First-principles data

| Crystal | Symmetry | Functional | Heat of formation [eV atom⁻¹] | expt. |
|---|---|---|---|---|
| TiSi31 | I-43m | r2SCAN | 0.07 | - |
| tetragonal Mn4Al7 | I4/mmm, no. 139 | r2SCAN | -0.23 | - |
| BaGeF6 | R-3m | r2SCAN+rVV10 | -3.42 | - |
| tetragonal Mo3Ge2Si4 | I4/mmm, no. 139 | r2SCAN | -0.33 | - |
| tetragonal Ag3Mg8InGa4Se16 | P-4m2, no. 115 | HSEsol | -0.94 | - |
| orthorhombic RhTaO4 | Cmmm, no. 65 | r2SCAN | -2.14 | - |
| triclinic Mg23AuW7ReO48 | P1, no. 1 | r2SCANh | -2.59 | - |
| orthorhombic CsTa9W4GaBi4 | Pmmm, no. 47 | r2SCAN | -0.05 | - |
| orthorhombic BaLa2BC2O | Cmcm, no. 63 | r2SCAN | -1.03 | - |
| tetragonal Zn9Se8Cl2 | P4_2/nmc, no. 137 | r2SCAN+rVV10 | -0.92 | - |
| rock-salt GeTe | - | rev-vdW-DF2 | -0.09 | GeTe (R3m): formation enthalpy -33.4 kJ/mol (298 K) |
| monoclinic Ag2PbSe3 | Cc, no. 9 | r2SCAN | -0.19 | - |